LDA on r²SCAN+rVV10 geometries gives a substrate-free ZrO2 film with a thickness of 8 cation layers, cut parallel to the (101) plane of the polar Pca21 crystal (polar axis c, with 1 HF taken up on each face per 37 Å² cell) (remark: not checked against measurements; it may have no barrier to the lower form; sensitive to the arrangement of H; only metastable) a vacuum level (VL) offset of the +P face with respect to the −P face of -1.80 eV.
LDA on r²SCAN+rVV10 geometries gives a free-standing (0001) film of 6 cation layers cut from wurtzite (P63mc) GaN (2×2 cell, with 2 × (NH2⁻ added on the positive face and H⁺ added on the negative face) per 35 Å² cell) (remark: not checked against measurements; unsure, as the film's gap is nearly or fully closed in r2SCAN+rVV10; sensitive to the arrangement of H) a vacuum level (VL) offset of the +P face with respect to the −P face of -3.06 eV.